Relaxed structures from a DFT study of Ag on Si's site at the 90° Shockley partial in Si (Fd-3m)

They can include metastable forms and reference structures, such as a clean host or a free molecule. Learned potentials proposed many of the starting structures, and made any amorphous part.

The defect in the dipole's cell (AgSi575, charge +1), relaxed in r2SCAN:
576
Lattice="18.8602 -18.9094 0.0129 21.0645 18.9094 -0.0214 0 0 15.3992" pbc="T T T"
Si 19.638 -16.153 0.027
Si 21.827 -15.351 0.026
Si 15.054 -13.009 0.022
Si 21.733 -12.995 0.017
Si 17.282 -12.216 0.022
Si 23.919 -12.165 0.013
Si 10.55 -9.866 0.02
Si 17.254 -9.845 0.015
Si 23.891 -9.826 0.007
Si 19.482 -9.058 0.012
Si 19.515 -6.695 0.01
Si 28.324 -5.954 0.008
Si 8.262 -5.884 0.014
Si 15.07 -5.896 0.007
Si 21.744 -5.904 0.004
Si 28.349 -3.621 0.002
Si 34.765 -3.551 0.038
Si 8.187 -3.51 0.004
Si 15.169 -3.528 0.004
Si 21.852 -3.543 0.003
Si 3.682 -2.758 0.029
Si 17.442 -2.754 0.002
Si 17.742 -0.404 0.01
Si 36.6 -0.425 0.04
Si 1.081 0.395 0.042
Si 33.971 2.719 0.016
Si 7.341 2.793 0.005
Si 20.262 2.751 0.002
Si 13.746 2.899 0.016
Si 29.336 3.43 0.033
Si 22.512 3.544 -0.001
Si 36.211 3.525 0.012
Si 15.954 3.61 0.005
Si 29.364 5.828 0.017
Si 16.016 5.947 0.008
Si 22.619 5.903 0.001
Si 31.61 6.641 0.005
Si 18.226 6.717 0.002
Si 24.863 6.678 0.003
Si 24.895 9.045 0.004
Si 18.248 9.066 0.008
Si 13.848 9.836 0.024
Si 27.13 9.827 0.015
Si 20.458 9.851 0.002
Si 20.424 12.207 0.003
Si 27.106 12.203 0.006
Si 16.001 12.988 0.02
Si 22.634 12.993 0.003
Si 22.537 15.351 0.005
Si 18.094 16.136 0.016
Si 30.552 -2.885 0.096
Si 3.348 -0.4 0.089
Si 7.631 0.429 0.077
Si 13.819 12.177 0.054
Si 13.35 0.616 0.262
Si 31.084 -0.643 0.405
Si 11.137 0.62 1.257
Si 11.721 -3.424 1.809
Si 27.684 -0.448 1.847
Ag 33.101 -0.442 1.846
Si 23.329 0.39 1.849
Si 10.579 2.871 1.761
Si 18.417 -12.994 1.944
Si 25.026 -12.955 1.924
Si 13.898 -12.255 1.948
Si 20.627 -12.202 1.94
Si 13.895 -9.861 1.935
Si 20.593 -9.844 1.934
Si 27.19 -9.809 1.904
Si 16.133 -9.063 1.942
Si 29.413 -9.081 1.924
Si 9.432 -9.042 1.946
Si 22.803 -9.043 1.933
Si 29.404 -6.754 1.927
Si 16.168 -6.685 1.942
Si 22.832 -6.692 1.929
Si 9.437 -6.637 1.934
Si 18.414 -5.906 1.936
Si 25.05 -5.911 1.919
Si 11.688 -5.824 1.872
Si 25.143 -3.557 1.917
Si 18.519 -3.541 1.937
Si 27.368 -2.797 1.941
Si 14.057 -2.699 1.908
Si 20.771 -2.749 1.924
Si 21.053 -0.398 1.906
Si 37.699 0.393 1.936
Si 23.625 2.74 1.91
Si 4.078 2.762 1.94
Si 16.968 2.76 1.934
Si 25.919 3.489 1.903
Si 6.23 3.611 1.908
Si 19.194 3.55 1.929
Si 12.713 3.734 1.92
Si 32.725 5.809 1.935
Si 19.298 5.907 1.927
Si 25.99 5.866 1.915
Si 12.735 6.043 1.929
Si 14.95 6.746 1.933
Si 21.523 6.699 1.925
Si 8.347 6.775 1.862
Si 28.269 9.028 1.938
Si 14.953 9.078 1.944
Si 21.558 9.058 1.928
Si 23.783 9.845 1.927
Si 17.152 9.857 1.931
Si 17.117 12.208 1.935
Si 23.759 12.21 1.93
Si 19.316 12.988 1.931
Si 25.982 13.008 1.931
Si 19.213 15.338 1.933
Si 21.401 16.14 1.928
Si 21.077 18.497 1.931
Si 16.316 -16.154 1.953
Si 18.523 -15.352 1.952
Si 31.603 -5.971 2.011
Si 4.836 -3.535 1.956
Si 33.734 -2.869 2.034
Si 7.059 -2.706 1.961
Si 14.53 -0.37 2.008
Si 4.479 0.414 2.009
Si 16.748 0.404 1.957
Si 30.412 2.642 2.009
Si 32.745 3.395 1.953
Si 28.252 6.627 1.954
Si 31.545 -3.617 2.076
Si 6.793 -0.339 2.112
Si 29.938 0.306 2.264
Si 11.234 -0.339 3.465
Si 26.556 0.365 3.734
Si 9.47 3.686 3.697
Si 26.087 -9.071 3.837
Si 26.088 -6.745 3.845
Si 12.793 -6.632 3.827
Si 21.85 -3.548 3.844
Si 24.079 -2.758 3.836
Si 10.66 -2.647 3.756
Si 24.324 -0.406 3.798
Si 34.421 0.276 3.783
Si 34.001 2.65 3.841
Si 13.686 2.787 3.826
Si 20.274 2.752 3.849
Si 22.525 3.541 3.835
Si 22.63 5.905 3.843
Si 9.45 6.011 3.764
Si 24.877 6.682 3.837
Si 11.643 6.777 3.85
Si 24.912 9.059 3.845
Si 19.646 -16.15 3.878
Si 21.833 -15.344 3.876
Si 15.061 -13.022 3.867
Si 21.732 -12.994 3.866
Si 17.286 -12.223 3.868
Si 23.925 -12.195 3.858
Si 10.547 -9.869 3.868
Si 17.259 -9.854 3.862
Si 23.887 -9.852 3.854
Si 19.485 -9.064 3.859
Si 12.776 -9.032 3.851
Si 19.519 -6.701 3.855
Si 28.304 -6.045 3.852
Si 15.054 -5.87 3.864
Si 21.744 -5.904 3.852
Si 8.324 -5.803 3.867
Si 28.32 -3.74 3.86
Si 34.83 -3.608 3.929
Si 15.128 -3.492 3.869
Si 8.312 -3.388 3.859
Si 3.659 -2.766 3.872
Si 17.421 -2.741 3.863
Si 3.333 -0.406 3.878
Si 17.725 -0.391 3.916
Si 36.676 -0.426 3.872
Si 1.097 0.4 3.859
Si 13.432 0.428 3.901
Si 19.997 0.399 3.862
Si 26.996 2.697 3.858
Si 7.296 2.895 3.86
Si 36.215 3.512 3.852
Si 15.902 3.559 3.854
Si 29.36 5.814 3.906
Si 15.993 5.913 3.856
Si 31.607 6.637 3.861
Si 18.208 6.694 3.85
Si 18.238 9.047 3.852
Si 11.638 9.1 3.856
Si 13.855 9.83 3.873
Si 20.449 9.839 3.854
Si 27.151 9.859 3.854
Si 13.839 12.162 3.904
Si 20.418 12.194 3.857
Si 27.149 12.252 3.85
Si 16.028 12.948 3.877
Si 22.625 12.984 3.854
Si 22.523 15.34 3.854
Si 18.137 16.13 3.872
Si 30.451 -2.88 4.029
Si 29.335 3.41 3.958
Si 7.704 0.605 4.127
Si 29.941 -0.625 4.506
Si 9.907 0.608 5.127
Si 27.713 -0.606 5.498
Si 10.446 2.853 5.629
Si 11.71 -3.433 5.741
Si 23.314 0.403 5.744
Si 8.356 6.749 5.714
Si 16.313 -16.157 5.806
Si 18.517 -15.354 5.805
Si 18.417 -12.996 5.797
Si 25.022 -12.944 5.797
Si 13.94 -12.212 5.789
Si 20.625 -12.206 5.793
Si 20.588 -9.85 5.787
Si 13.914 -9.833 5.773
Si 27.193 -9.827 5.758
Si 16.149 -9.05 5.784
Si 22.796 -9.057 5.779
Si 29.399 -9.064 5.793
Si 9.429 -9.045 5.792
Si 16.18 -6.681 5.778
Si 22.816 -6.711 5.778
Si 29.398 -6.742 5.798
Si 9.434 -6.644 5.79
Si 31.603 -5.999 5.844
Si 18.424 -5.905 5.779
Si 25.028 -5.939 5.769
Si 11.681 -5.831 5.766
Si 4.821 -3.552 5.788
Si 25.088 -3.602 5.769
Si 18.532 -3.545 5.775
Si 27.298 -2.886 5.758
Si 33.718 -2.793 5.827
Si 7.029 -2.708 5.776
Si 14.018 -2.694 5.817
Si 20.783 -2.748 5.77
Si 21.071 -0.398 5.775
Si 33.469 -0.426 5.761
Si 4.318 0.408 5.831
Si 16.59 0.41 5.84
Si 37.763 0.401 5.778
Si 4.079 2.772 5.79
Si 16.955 2.754 5.78
Si 23.603 2.753 5.768
Si 19.19 3.543 5.77
Si 25.878 3.525 5.763
Si 32.866 3.49 5.784
Si 6.236 3.63 5.804
Si 12.659 3.587 5.753
Si 12.703 5.932 5.76
Si 19.296 5.903 5.774
Si 25.973 5.892 5.771
Si 32.786 5.871 5.773
Si 14.915 6.701 5.78
Si 21.524 6.689 5.77
Si 28.229 6.661 5.799
Si 14.936 9.044 5.795
Si 21.558 9.049 5.776
Si 28.259 9.048 5.784
Si 17.146 9.816 5.781
Si 23.783 9.833 5.773
Si 17.13 12.16 5.791
Si 23.754 12.198 5.775
Si 19.318 12.978 5.788
Si 25.974 12.994 5.774
Si 19.234 15.332 5.796
Si 21.419 16.142 5.788
Si 21.146 18.507 5.785
Si 31.588 -3.676 5.893
Si 6.527 -0.373 5.887
Si 14.268 -0.332 5.945
Si 30.638 2.673 5.874
Si 31.269 0.369 6.145
Si 9.81 -0.372 7.314
Si 26.763 0.336 7.504
Si 10.408 -2.68 7.6
Si 24.445 -0.409 7.619
Si 9.463 3.675 7.589
Si 9.44 5.997 7.641
Si 19.648 -16.149 7.732
Si 21.834 -15.346 7.728
Si 15.073 -12.996 7.721
Si 21.739 -12.989 7.718
Si 17.294 -12.202 7.722
Si 23.923 -12.16 7.714
Si 10.55 -9.866 7.715
Si 17.262 -9.836 7.715
Si 23.897 -9.819 7.707
Si 12.785 -9.053 7.699
Si 19.487 -9.051 7.712
Si 26.104 -9.038 7.682
Si 12.815 -6.667 7.676
Si 19.517 -6.69 7.709
Si 26.124 -6.699 7.694
Si 8.259 -5.882 7.714
Si 15.07 -5.896 7.705
Si 21.745 -5.9 7.703
Si 28.336 -5.932 7.715
Si 28.38 -3.587 7.718
Si 34.817 -3.641 7.717
Si 8.185 -3.509 7.705
Si 15.168 -3.528 7.703
Si 21.849 -3.541 7.701
Si 3.687 -2.759 7.732
Si 17.442 -2.753 7.7
Si 24.082 -2.751 7.689
Si 17.743 -0.403 7.706
Si 36.741 -0.416 7.702
Si 19.983 0.402 7.682
Si 34.536 0.372 7.65
Si 27.021 2.694 7.652
Si 34.021 2.703 7.722
Si 7.338 2.79 7.706
Si 20.26 2.753 7.699
Si 13.745 2.896 7.714
Si 29.33 3.432 7.726
Si 22.511 3.545 7.694
Si 36.229 3.549 7.715
Si 15.954 3.608 7.702
Si 29.361 5.829 7.711
Si 16.016 5.945 7.705
Si 22.617 5.903 7.699
Si 31.609 6.64 7.695
Si 11.645 6.739 7.681
Si 18.227 6.713 7.702
Si 24.862 6.678 7.699
Si 24.893 9.045 7.703
Si 11.642 9.06 7.688
Si 18.251 9.059 7.711
Si 13.848 9.823 7.723
Si 20.46 9.845 7.704
Si 27.128 9.829 7.711
Si 20.431 12.198 7.712
Si 27.104 12.205 7.705
Si 16.024 12.935 7.705
Si 22.638 12.99 7.706
Si 22.546 15.348 7.711
Si 18.113 16.128 7.71
Si 30.593 -2.857 7.843
Si 3.367 -0.399 7.8
Si 1.113 0.401 7.763
Si 7.624 0.427 7.78
Si 13.829 12.154 7.755
Si 13.35 0.614 7.961
Si 31.137 -0.613 8.326
Si 11.136 0.617 8.956
Si 33.327 -0.613 9.364
Si 11.721 -3.423 9.508
Si 27.588 -0.426 9.544
Si 23.315 0.393 9.547
Si 10.579 2.868 9.461
Si 18.423 -12.988 9.644
Si 25.022 -12.96 9.625
Si 13.895 -12.255 9.641
Si 20.63 -12.198 9.64
Si 13.892 -9.862 9.632
Si 20.596 -9.842 9.634
Si 27.184 -9.821 9.603
Si 16.132 -9.062 9.641
Si 29.402 -9.098 9.621
Si 9.431 -9.041 9.641
Si 22.803 -9.042 9.633
Si 29.397 -6.78 9.623
Si 16.166 -6.685 9.641
Si 22.83 -6.692 9.627
Si 9.437 -6.636 9.632
Si 18.412 -5.906 9.635
Si 25.045 -5.909 9.618
Si 11.688 -5.823 9.571
Si 25.133 -3.558 9.615
Si 18.515 -3.541 9.636
Si 33.744 -2.896 9.648
Si 27.348 -2.785 9.64
Si 14.058 -2.699 9.608
Si 20.765 -2.749 9.622
Si 21.044 -0.397 9.603
Si 37.725 0.404 9.645
Si 23.617 2.741 9.608
Si 4.076 2.759 9.644
Si 16.968 2.76 9.633
Si 32.727 3.391 9.625
Si 25.909 3.492 9.6
Si 6.227 3.607 9.61
Si 19.194 3.551 9.63
Si 12.713 3.73 9.62
Si 32.718 5.804 9.619
Si 19.296 5.909 9.631
Si 25.986 5.869 9.613
Si 12.735 6.037 9.628
Si 28.246 6.635 9.646
Si 14.951 6.738 9.632
Si 21.523 6.697 9.627
Si 8.34 6.766 9.562
Si 28.266 9.033 9.633
Si 14.956 9.064 9.642
Si 21.557 9.056 9.633
Si 17.154 9.848 9.636
Si 23.782 9.844 9.629
Si 17.121 12.191 9.642
Si 23.758 12.209 9.635
Si 19.313 12.986 9.634
Si 25.981 13.007 9.634
Si 19.216 15.336 9.633
Si 21.401 16.141 9.631
Si 21.091 18.499 9.645
Si 16.326 -16.146 9.653
Si 18.527 -15.345 9.654
Si 31.59 -6.018 9.712
Si 4.835 -3.536 9.662
Si 7.058 -2.706 9.665
Si 14.533 -0.37 9.707
Si 4.476 0.413 9.726
Si 16.752 0.404 9.656
Si 30.376 2.65 9.709
Si 31.573 -3.696 9.771
Si 6.79 -0.341 9.82
Si 29.781 0.344 9.949
Si 11.236 -0.34 11.164
Si 34.26 0.346 11.339
Si 26.503 0.372 11.447
Si 9.469 3.683 11.396
Si 26.084 -9.073 11.535
Si 12.776 -9.032 11.549
Si 26.085 -6.746 11.542
Si 12.793 -6.631 11.527
Si 28.3 -6.046 11.541
Si 28.32 -3.74 11.543
Si 21.842 -3.549 11.543
Si 24.067 -2.758 11.534
Si 10.661 -2.648 11.457
Si 24.288 -0.404 11.507
Si 36.559 -0.418 11.499
Si 33.981 2.707 11.521
Si 13.687 2.786 11.527
Si 22.525 3.54 11.539
Si 36.206 3.532 11.542
Si 22.63 5.903 11.545
Si 9.449 6.007 11.463
Si 24.877 6.681 11.54
Si 11.642 6.772 11.548
Si 24.913 9.058 11.547
Si 19.643 -16.15 11.581
Si 21.83 -15.346 11.578
Si 15.062 -13.011 11.562
Si 21.73 -12.995 11.567
Si 17.286 -12.215 11.565
Si 23.922 -12.197 11.559
Si 10.546 -9.868 11.563
Si 23.885 -9.854 11.554
Si 17.26 -9.849 11.561
Si 19.485 -9.061 11.558
Si 19.518 -6.7 11.554
Si 15.054 -5.869 11.564
Si 21.741 -5.905 11.551
Si 8.325 -5.805 11.568
Si 34.81 -3.606 11.603
Si 15.128 -3.491 11.569
Si 8.313 -3.389 11.56
Si 3.653 -2.767 11.578
Si 17.421 -2.74 11.564
Si 3.318 -0.409 11.596
Si 17.726 -0.39 11.618
Si 1.074 0.399 11.585
Si 13.434 0.427 11.6
Si 19.999 0.399 11.566
Si 26.976 2.7 11.559
Si 20.273 2.751 11.551
Si 7.296 2.893 11.561
Si 29.304 3.44 11.644
Si 15.903 3.558 11.555
Si 29.349 5.833 11.6
Si 15.993 5.911 11.559
Si 31.603 6.638 11.55
Si 18.206 6.698 11.557
Si 11.637 9.091 11.553
Si 18.234 9.052 11.563
Si 13.856 9.812 11.572
Si 20.446 9.84 11.558
Si 27.152 9.858 11.555
Si 13.842 12.132 11.599
Si 20.413 12.196 11.561
Si 27.15 12.25 11.552
Si 16.016 12.962 11.572
Si 22.62 12.985 11.557
Si 22.516 15.342 11.558
Si 18.103 16.145 11.55
Si 30.456 -2.881 11.692
Si 7.707 0.603 11.83
Si 29.871 -0.629 12.124
Si 9.911 0.609 12.828
Si 27.689 -0.622 13.185
Si 33.37 -0.408 13.336
Si 10.448 2.854 13.329
Si 11.711 -3.434 13.442
Si 27.283 -2.902 13.443
Si 8.355 6.747 13.412
Si 16.287 -16.159 13.496
Si 18.5 -15.364 13.502
Si 18.405 -13.004 13.495
Si 25.021 -12.945 13.497
Si 13.936 -12.21 13.486
Si 20.616 -12.213 13.492
Si 20.582 -9.856 13.486
Si 13.913 -9.831 13.473
Si 27.191 -9.83 13.455
Si 22.79 -9.063 13.478
Si 29.397 -9.068 13.486
Si 9.43 -9.048 13.492
Si 16.148 -9.05 13.483
Si 16.18 -6.681 13.479
Si 22.81 -6.717 13.476
Si 29.392 -6.747 13.488
Si 9.436 -6.647 13.489
Si 31.599 -6.01 13.524
Si 18.424 -5.905 13.479
Si 25.02 -5.947 13.467
Si 11.682 -5.832 13.466
Si 4.82 -3.553 13.489
Si 25.077 -3.612 13.462
Si 18.532 -3.545 13.477
Si 33.684 -2.767 13.492
Si 7.029 -2.709 13.477
Si 14.019 -2.694 13.518
Si 20.782 -2.749 13.473
Si 21.07 -0.399 13.485
Si 4.32 0.408 13.533
Si 16.591 0.41 13.543
Si 23.312 0.403 13.464
Si 37.617 0.385 13.463
Si 30.607 2.712 13.543
Si 4.079 2.771 13.49
Si 16.956 2.754 13.482
Si 23.602 2.752 13.474
Si 19.19 3.542 13.473
Si 25.876 3.525 13.472
Si 32.84 3.515 13.47
Si 6.236 3.63 13.504
Si 12.66 3.588 13.453
Si 12.704 5.934 13.461
Si 19.296 5.903 13.476
Si 25.974 5.892 13.475
Si 32.777 5.889 13.473
Si 14.916 6.702 13.484
Si 21.525 6.689 13.472
Si 28.229 6.664 13.504
Si 14.936 9.044 13.499
Si 21.558 9.049 13.476
Si 28.26 9.049 13.487
Si 17.137 9.838 13.491
Si 23.783 9.833 13.474
Si 17.109 12.191 13.497
Si 23.754 12.198 13.475
Si 19.302 12.993 13.484
Si 25.975 12.992 13.475
Si 19.203 15.351 13.483
Si 21.396 16.147 13.487
Si 21.055 18.502 13.486
Si 31.573 -3.692 13.561
Si 6.529 -0.374 13.589
Si 14.268 -0.332 13.646
Si 31.184 0.406 13.707
Si 9.815 -0.372 15.013
Si 26.805 0.323 15.218
Si 10.41 -2.681 15.299
Si 24.47 -0.413 15.329
Si 34.357 0.374 15.272
Si 9.466 3.679 15.288
Si 9.442 6.003 15.34
Si 12.785 -9.054 15.401
Si 26.099 -9.048 15.38
Si 12.815 -6.667 15.377
Si 26.113 -6.713 15.392
Si 24.089 -2.753 15.389
Si 19.981 0.4 15.389
Si 27.031 2.687 15.355
Si 11.647 6.746 15.381
Si 11.642 9.071 15.387
